First-principles data

* H-terminated Si(001)-(2×1) except at the reaction site, reaction CH3* + H* → CH4(g) (recombinative desorption) at neighbouring atoms of two dimers in one row (Si-CH3 and Si-H), periodic surface cell, 2.36 nm²: rev-vdW-DF2//r²SCAN+rVV10 (remark: r2SCAN+rVV10 missed its lab check on barriers; a state with two lone dangling bonds may have a lower, spin-polarized form) activation barrier 2.88 eV, E_a,rev (from adsorbed products) 0.93 eV
* α-cristobalite SiO2(101) slab terminated by 4.9 single Si–OH groups per nm² of surface, etch step (*O)3SiF + HBr(g) → (*O)2SiBrF + *OH (HBr breaking the Si-O back bond), supercell cross-section 1.63 nm²: r²SCAN+rVV10 (remark: this method missed its lab check on barriers) E_a (from the adsorbed state) 1.35 eV, TS energy relative to isolated reactants 1.05 eV, backward activation energy E_a,b 0.21 eV